Computed values

1T'-MoTe$_2$(001)/CaGa$_2$As$_2$(11$\bar{2}$0) interface; r2SCAN+rVV10 (remark: this method failed a lab check: work of separation); work of interfacial separation: 0.448 J/m²
R-3m KHoS2(10-14) on Pm-3m BaSnO3(100); r2SCAN+rVV10; work of interfacial separation: 2.08 J/m²; closest atomic contact across the interface: 2.43 Å; interface dipole potential step ΔV: 0.477 eV
TiN(001) on LiTaO3(10−10) (lithium niobate structure); r2SCAN+rVV10 (remark: this method failed a lab check: a work of adhesion's change between two substrates); work of separation (WoS): 1.16 J/m²; interfacial work of adhesion (bounded above by 2γ of the metal): 1.16 J/m²; Young contact angle θ$_Y$: 110 degrees
ZrOS(110)/InP(110) interface; r2SCAN+rVV10; work of interfacial separation: 1.34 J/m²; closest atomic contact across the interface: 2.43 Å; interface dipole potential step ΔV: -0.193 eV
AlAs(110)/SrHfO$_3$(001) interface; r2SCAN+rVV10; work of interfacial separation: 1.87 J/m²; closest atomic contact across the interface: 1.78 Å; interface dipole potential step ΔV: 2.08 eV
cubic ZnS(111)A/TeO$_2$(110) interface; r2SCAN+rVV10; work of interfacial separation: 0.959 J/m²; closest atomic contact across the interface: 1.90 Å; interface dipole potential step ΔV: -0.0591 eV
Bi$_2$GeTe$_4$(0001)/BaF$_2$(111) interface; r2SCAN+rVV10; work of interfacial separation: 0.301 J/m²; closest atomic contact across the interface: 3.53 Å; interface dipole potential step ΔV: 0.0931 eV
Pnma PtSi(100) on I4/mmm Ba2SnO4(001); r2SCAN+rVV10 (remark: this method failed a lab check: work of separation); work of interfacial separation: 1.27 J/m²